* 1T-Ta<sub>2</sub>CS<sub>2</sub>: rVV10 computed E<sub>g</sub> 0.00 eV
* WNi<sub>14</sub>Ga [P4/mmm], neutral missing Ni atom (site 3 of 5), supercell size: 32 atoms: HLE17 near-Fermi-level density of states (DOS, window half-width ≈ 0.4 eV) 1.091 states/eV per atom, DOS spin polarization near E<sub>F</sub> -48.63 %, total magnetization of the cell 8.561 Bohr magnetons, largest atomic spin magnetic moment 0.742 Bohr magnetons